{"formula": "α-cristobalite SiO2(101) surface with 4.9 single silanol groups per nm²", "case": "surface O atom (bonded to Si, and to Ru of the adsorbate; accepting an H bond from O; 0.5 Å below the adsorbate-free surface's top heavy atom) beside the adsorbed product of the step O-Ru(EtCp)* + O3 → O-Ru(EtCpO3)* (earlier: Ru(EtCp)(dmpd) binds at O-H and loses dmpd as Hdmpd; dmpd = 2,4-dimethylpentadienyl), surface coverage 0.61 nm⁻²", "xc": "r2SCAN ΔSCF on r2SCAN+rVV10 geometries", "remark": "its lab check passed, but had no case like this; the product may have lower forms", "O 1s BE (vs. E_vac of the adsorbate-free surface, one-point calibration to experiment) [eV]": 536.11, "ΔBE(O 1s) vs. the substrate peak [eV]": -1.86, "ΔBE_initial(O 1s) vs. substrate peak [eV]": -0.85, "final-state (screening) contribution to the O 1s binding energy shift from the substrate line [eV]": -1.01}
{"formula": "hydroxylated anatase TiO2(001) slab with 4.7 terminally bound OH per nm² of surface", "case": "surface O atom (bonded to H and Ti, and to Ti of the adsorbate; 0.4 Å above the adsorbate-free surface's top heavy atom) beside the adsorbed product of the step O-H* + Ti(OMe)4 → O-Ti(OMe)3* + MeOH, surface coverage 0.78 nm⁻²", "xc": "HSE06 ΔSCF on r2SCAN+rVV10 geometries", "remark": "its lab check passed, but had no case like this; the real surface's full reconstruction is left out; the product may have lower forms", "O 1s BE (vs. E_vac of the adsorbate-free surface, one-point calibration to experiment) [eV]": 537.81, "ΔBE(O 1s) vs. the substrate peak [eV]": 2.05}
{"formula": "OH-terminated m-ZrO2(-111) (4.5 bridging OH nm⁻²)", "case": "O atom (bonded to H and C, and to Zr of the surface; donating an H bond to O) of intact adsorbed BuOH, surface coverage 0.75 nm⁻²", "xc": "PBEsol ΔSCF on r2SCAN+rVV10 geometries", "remark": "its lab check passed, but had no case like this; a bond of the surface opens", "O 1s BE (vs. E_vac of the adsorbate-free surface, one-point calibration to experiment) [eV]": 537.18, "ΔBE(O 1s) vs. the substrate peak [eV]": 2.35}
{"formula": "fluorinated monoclinic HfO2(-111), with 18.3 F per nm²", "case": "surface O atom (bonded to 3 Hf; 3.3 Å below the adsorbate-free surface's top heavy atom; one of 3 alike) beside intact adsorbed ZrCp(NMe2)3, coverage 0.76 per nm²", "xc": "HSE06 ΔSCF on r2SCAN+rVV10 geometries", "remark": "its lab check passed, but had no case like this; the surface is metastable, as it has a lower form; partly dissociated, with a bond stretched by over 18%; a bond of the surface opens", "O 1s BE (vs. E_vac of the adsorbate-free surface, one-point calibration to experiment) [eV]": 537.64, "ΔBE(O 1s) vs. the substrate peak [eV]": -0.31}